* tetragonal ordered Cs0.5K0.5Au (P4/mmm): PBE bulk modulus K 13 GPa
* orthorhombic Mn5NiSnGe (Amm2), -0.5% axial strain in the [001] direction: PBE magnetization M 1.11 μ_B/atom
* cubic Cs2NaAlCl6 (Fm-3m): PBEsol lowest Γ-point phonon frequency excluding acoustic modes (imaginary reported as negative) 51.28 cm^-1, mean clamped-ion dielectric constant 2.945, n_avg (long-wavelength limit, mean over directions) 1.716, birefringence (ne − no) 0.000
* TlSe-type thallium indium sulfide (I4/mcm): r2SCAN crystal density 6.087 g/cm³, nearest-neighbor distance averaged over all atoms 2.711 Å, lattice constant a 7.902 Å, c-axis lattice parameter 6.699 Å, S-site bond length averaged over the 2 nearest neighbours 2.499 Å